DFT results

Within DFT (r2SCAN), a neutral Sr vacancy in Sr2Ag4In3Al (P-4m2) (30-atom cell) is found to have a density of states N(E) averaged over approximately EF ± 0.4 eV of 0.462 states/eV per atom.
The (110) surface of Ti3FeN (Cmcm) (5.7 Å film) was studied in DFT (PBEsol), where its surface energy γ equals 2.44 J/m^2.
An As_{Ga} center in MAX-phase niobium gallium carbide (1 out of 8) was studied in hybrid DFT (HSE06) (remark: doubtful), where its substitution energy E_sub equals 0.10 eV.
MgLaPt4Al2 (R-3m) was studied in hybrid DFT (HSE06) (remark: doubtful: it includes the strain energy of another functional's geometry), where its formation energy from the elements equals -1.16 eV atom⁻¹.